Computed values

At the r2SCAN-D4/SMD//B3LYP-D4 level, aqueous germanium–germanium bond oxidation in the Ge(GeH3)2(OH)–GeH3 cluster model of Ge with peracetic acid as the oxidant (3 additional explicit water molecules, 1 M etchant, single-step oxidation) (remark: this method missed its lab check) shows a Gibbs energy of the reactant complex relative to the separated reactants (25 °C) of 14.2 kJ/mol, a Gibbs energy of the transition state relative to the separated reactants (3 Ge-O bonds form, Ge-Ge breaks and O-O breaks, 25 °C) of 73.9 kJ/mol and a Gibbs energy of the product complex relative to the separated reactants (25 °C) of -351.2 kJ/mol.
According to DLPNO-CCSD(T)/CBS//B3LYP-D4 plus ωB97M-V/SMD solvation, silicon oxidation by aqueous H2O2 in the cluster approximation (Si-Si bond of SiH(SiH3)F-SiH3) (3 additional explicit water molecules, 1 M etchant, stepwise oxidation) (remark: this method missed its lab check) has a Gibbs energy of the reactant complex relative to the separated reactants (25 °C) of 29.1 kJ/mol, a Gibbs energy of the intermediate relative to the separated reactants (adduct, 25 °C) of 57.9 kJ/mol, a Gibbs energy of the second transition state relative to the separated reactants (Si-O forms, Si-Si breaks, O-O breaks and H transfer, 25 °C) of 80.2 kJ/mol and a Gibbs energy of the product complex relative to the separated reactants (25 °C) of -505.9 kJ/mol.
At the optB88-vdW//rev-vdW-DF2 level, the reaction Ir(EtCp)(CO)2* + O* → Ir(cyclo[C(CHCH3)CHCHCHCH])(CO)2* + OH* on Ir(111) (remark: this method puts whole depositions too far uphill) shows a reaction energy (each species adsorbed separately) of -0.28 eV.
At the PBE0-D3(BJ)//ωB97X-D3(BJ) level, the gas-phase reaction Zr(N(CH3)2)4 + cyclo[NHSiH2NHSiH2] → Zr(NHSiH2NHSiH2N(CH3)2)(N(CH3)2)3 (second reactant: a molecular model of a silazane ring of two Si; surface modeled: silicon nitride) (remark: not checked against measurements; a structure keeps a stray imaginary mode) shows a transition-state enthalpy at 298 K (relative to the separated reactants, singlet path, step 2 of 2) of -75.5 kJ/mol.
According to B3LYP-D4/C-PCM, the second transition state in the aqueous cleavage of the Si-O bond of Si(OSiH3)2(CH3)-OSiH3 (a cluster model of a low-k organosilicate) by HF2⁻ (3 further explicit waters, etchant at 1 mol/L, associative path; at this point: Si-O breaks and H transfer) has a Si-O distance (bond to the leaving group) of 2.114 Å and a magnitude of the imaginary frequency of 59 cm-1.
At the DFT-HSE06 level, O-deficient site (V_O) with 2 F added, close to the a-HfO2/a-In3GaZn2O8 interface (within non-crystalline In3GaZn2O8, 6.4 Å from interface no. 1) (remark: one site in one model; not checked against measurements) shows a binding energy (positive if bound) relative to 2 free F atoms (charge 0 before and after) of 8.37 eV.
At the PBEsol + defect scattering theory level, off-center substitutional H at the Al site in CuAl (No. 12) (Al site, Wyckoff position 2d, β = 125°) (remark: not checked against measurements) shows a residual resistivity in the dilute limit (averaged over directions) of 5.95 μΩ cm per at.%.
At the DFT-r2SCAN level, Y-doped monoclinic ZrO2 (P21/c) with Y on 6.25% of cation sites and charge-compensating vacancies on 1.56% of O sites (lattice-matched to the polar phase's (001) plane under 0% biaxial strain, own minimum-energy orientation, cation disorder from a single Zr30Y2O63 SQS) (remark: not checked against measurements) shows a shortest edge of the pseudocubic cell of 5.088 Å, a middle edge of the pseudocubic cell of 5.296 Å and a longest edge of the pseudocubic cell of 5.341 Å.